[rVV10] BrPTi [No. 187], biaxial ε_∥ = -1.5%, (0001) plane: strain energy E_s = 4.750 meV atom⁻¹, mean biaxial stress (tension positive) = -2.228 GPa
[PBEsol] HfS5SeSn2, two-dimensional (2D) nanosheet, strained +1.2% along both in-plane axes: strain energy E_s = 2.798 meV atom⁻¹, average in-plane stress (tensile positive) = 1.001 N/m
[PW91] ordered Ge0.25Si0.75O2 [No. 81], biaxial ε_∥ = +0.5%, (001) plane: strain energy E_s = 0.088 meV atom⁻¹, mean biaxial stress (tension positive) = 0.188 GPa
[PET-OMAD-S (machine-learned potential)] Cu3Ti-type Cu3Sn, biaxial ε_∥ = -1.5%, (001) plane: strain energy E_s = 3.103 meV atom⁻¹, mean biaxial stress (tension positive) = -2.427 GPa